Calculated properties

Crystal	Space group	System	Method	Formation energy [eV per atom]	experimental value
Fe2Ru2Pt4Ni5	Cm	-	PET-OMat-S (machine-learned potential)	-0.01	-
cubic AlBaO$_{3}$	Pm-3m, #221	-	RPA@r2SCAN	-2.77	-
tetragonal AgSbS$_{2}$	I4$_{1}$/amd, #141	-	GGA-PBEsol	-0.18	AgSbS2 (phase not stated): formation enthalpy -103 kJ/mol (298 K, EMF)
triclinic Zn$_{2}$SrK$_{2}$Se$_{3}$S	P1, #1	P1 ordering, 41% unlike pairs	r²SCAN	-1.39	-